First-principles data

We ran HSE12s on the (10-11) face of Ge7Nb10 in P-31m, no. 162 (8.4 Å film) (remark: doubtful: it includes the strain energy of another functional's geometry) and found that its surface formation energy is 2.0 J m⁻².
When Si substituting for P (site 2 of 2) in Cu3P2O8 in R3 (1 in 4) is calculated with DFT (r2SCAN) (remark: not the ground state), the a-axis lattice constant is 7.554 angstrom, the cell parameter along the c axis is 9.281 angstrom, the ⟨dNN⟩ (dopant site, 4-fold coordination) is 1.637 angstrom and the volumetric strain based on volume per atom is -0.663 %.
We ran BEEF-vdW on a Si_i[0] center in Ca2Pt3Si4Ti in P-4m2, no. 115 (30-atom cell, from the pure elements) (remark: doubtful: it includes the strain energy of another functional's geometry) and found that its E_f is 2.0 eV.
We ran PET-OMAD-S (machine-learned potential) on a Va_Bi[0] center in Ba3Bi2O9Sc in P-3m1, no. 164 (30-atom cell, from the pure elements) and found that its E_f is 8.1 eV.
We ran r²SCAN+SOC on a neutral Au-on-Ag antisite (site 3 of 3) in Au4Ag3Bi in Pmma (32-atom cell, from the pure elements) (remark: doubtful: it includes the strain energy of another functional's geometry) and found that its E_f is -0.1 eV.
When BiIO2Ra in C2/c, no. 15 is calculated with hybrid DFT (HSE06), the calculated widest gap in the density of states around EF is 3.896 eV and the calculated ε(lowest unoccupied) − ε(highest occupied) is 3.896 eV.
We ran DFT (r2SCAN) on BHf2Te in R-3m, no. 166 and found that its electronic density of states near the Fermi level (within about 0.4 eV) is 0.367 states/eV per atom.
When Cd2GaLiTe4 in I-42m, no. 121 is calculated with PBEsol+D3(BJ), the K0 is 40 GPa.
When In3Sn in P4/mmm is calculated with OFR2 (remark: doubtful), the electronic density of states near the Fermi level (within about 0.4 eV) is 0.478 states/eV per atom.
We ran HISS on an ultrathin sheet of Hf3S2Se6Zr in Pm, no. 6 (2 layers) and found that its me* is 0.40 mₑ.
When a Ga_Sn center in SnTa2V3 in P63/mmc, no. 194 (16.7% Ga) is calculated with r²SCAN+D3(BJ)-ATM, the electronic density of states near the Fermi level (within about 0.4 eV) is 1.070 states/eV per atom.
When the (10-11) face of CrTa12 in R-3m, no. 166 (4.6 Å film) is calculated with hybrid DFT (HSE06) (remark: doubtful: it includes the strain energy of another functional's geometry), the surface formation energy is 2.7 J m⁻².
When the (110) surface of VCrFeSi in F-43m (4.0 Å film) is calculated with PBEsol+DMFT, the largest paramagnetic-state d-shell local moment at long times is 1.998 μ_B and the maximum short-time (τ = 0) d-shell moment is 2.753 μ_B.
When AsCTi2 in P63/mmc, no. 194 is calculated with PET-MAD-S 1.6 (machine-learned potential), the formation energy is -1.1 eV per atom.
When a Cr_Sn center in Cd2Se4Sn in I-4, no. 82 (1 in 5) is calculated with DFT (r2SCAN), the total spin moment per cell is 2 μ_B and the maximum local spin moment is 2.233 μ_B.
We ran mBEEF on an ultrathin sheet of S4Sb6Te5 in Cm, no. 8 (1 layer) (remark: doubtful: it includes the strain energy of another functional's geometry) and found that its formation energy is -0.1 eV per atom.
We ran vdW-DF-cx on the (100) surface of Rb2MgCl2Br2 in I4/mmm (7.5 Å film) and found that its ionization energy is 5.2 eV.
When the (110) face of Au5Ta in P4/mmm, no. 123 (4.1 Å film) is calculated with DFT (LDA), the electronic density of states near the Fermi level (within about 0.2 eV) is 0.578 states/eV per atom.
When the (100) face of tetragonal thallium monosulfide in I4/mcm, no. 140 (3.8 Å film) is calculated with r²SCAN+rVV10, the EA is 4.3 eV.
When Ti5Ru4Ga in P4/mmm is calculated with r²SCAN+SOC (remark: doubtful), the electronic density of states near the Fermi level (within about 0.2 eV) is 0.457 states/eV per atom.
When the (010) surface of Au2Ag6Sb in Immm (4.3 Å film) is calculated with DFT-PBEsol, the calculated band gap Eg is 0.0 eV.
We ran vdW-DF3-opt1 on a Cu_Te[0] center (3-fold site) in CuScSrTe3 in Cmcm, no. 63 (36-atom cell, from the pure elements) (remark: doubtful: it includes the strain energy of another functional's geometry) and found that its E_f is 3.3 eV.
We ran DFT (r2SCAN) on a Va_O[0] center (site 5 of 5) in iron(II) pyroborate in P-1, no. 2 (36-atom cell, from the pure elements) (remark: doubtful: it includes the strain energy of another functional's geometry) and found that its E_f is 5.6 eV.
When the (0001) surface of CdSb2 in P-3m1 (21.9 Å film) is calculated with DFT-PBEsol, the surface formation energy is 0.9 J m⁻².